Simulation summary

We ran GGA-PBEsol on InGa7Sb8 in F-43m, cubic and found that its compression modulus is 50 GPa. We ran SevenNet-l3i5 (machine-learned potential) on CdSnTeO6 in P312, trigonal and found that its compression modulus is 103 GPa. When Zr2TiAu in P4_2/mmc, tetragonal is calculated with GGA-PBEsol, the compression modulus is 135 GPa. When ScMoN3 in Ama2, orthorhombic is calculated with GGA-PBEsol, the compression modulus is 144 GPa. When TaTiMo4 in P-3m1, trigonal is calculated with PET-OMat-S (machine-learned potential), the compression modulus is 214 GPa. We ran PET-OMat-S (machine-learned potential) on CuAgMnSiTe4 in I-4 and found that its compression modulus is 45 GPa. When PdNi3Si4 in Amm2, orthorhombic is calculated with GGA-PBEsol, the compression modulus is 182 GPa. When Ag5Si in P-62m is calculated with GGA-PBEsol, the compression modulus is 120 GPa. We ran PET-MAD-S 1.6 (machine-learned potential) on Ga3AlSb2As2 in Pmm2, orthorhombic and found that its compression modulus is 57 GPa. When Mg2HgSSe2 in P3m1, trigonal is calculated with GGA-PBEsol, the compression modulus is 51 GPa. We ran PET-MAD-S 1.6+D3(BJ) (machine-learned potential) on Sn2GeSSe5 in P3m1 and found that its compression modulus is 38 GPa. We ran MACE-MPA-0 (machine-learned potential) on Na2AgNbO4 in I-42m, tetragonal and found that its compression modulus is 46 GPa.